First-principles data

rev-vdW-DF2 predicts that the band of the C-C stretch of CH3 bonded to C (mixed with the N-C stretch of CH3 bonded to N; the higher in wavenumber of 2 such; one mode per cell) at the reacting site before the step O-H* + O-Hf(NEtMe)3* → (O)2Hf(NEtMe)2* + HNEtMe (earlier: Hf(NEtMe)4 binds at O-H and loses NEtMe as HNEtMe) on OH-terminated amorphous SiO2 (4.1 OH nm⁻²) (1.5 nm² cell) (remark: such values missed their lab check in r2SCAN+rVV10; one small patch, and a learned potential made the glass) has a harmonic vibrational wavenumber ν̃ of 1013 1/cm.